Computed values

time-dependent r²SCAN predicts that full-Heusler SnCaLi₂ has an energy of the dominant peak in the electron energy-loss spectrum from time-dependent DFT of 12.4 eV.
time-dependent LDA gives Re₂UB₂C (space group Immm) an energy of the dominant peak in the electron energy-loss spectrum from time-dependent DFT of 30.6 eV.